Calculations on Bi₂O₃(011̄1) surface (space group #164) with r2SCAN+rVV10 yield an ionization energy of 4.85 eV.

With r2SCAN, we obtain for CsCl-type ThSb a largest atomic moment of 0.36 μB, a magnetisation of 0.14 T, a size of the spin polarisation at Fermi level of 1 % and a lead of parallel spins over the best other order of 25.9 meV per magnetic atom.

Calculations on ScCu₃ (space group #139) with r2SCAN yield a calculated band gap of 0.00 eV.

With r2SCAN, we obtain for SmPdIn (space group #189) a formation energy of -0.90 eV per atom.

With r2SCAN, we obtain for LiAlSiO4 (space group I212121) a magnetic moment of 0.00 μB per atom.

With HSE06, we obtain for SrSnS₂ (space group #11) a calculated band gap of 0.67 eV.

Calculations on CaNd₂Pd₂ (space group #127) with r2SCAN yield a density of 6.93 g/cm³, an energy above competing phases of 18 meV/atom and a states at Fermi level of 0.83 per eV per atom.

With PBEsol, we obtain for Si: the Si(001) surface with 1 B, 1 Ge and 1 Si added, structure 1535f4 an energy from the start of 0.23 eV.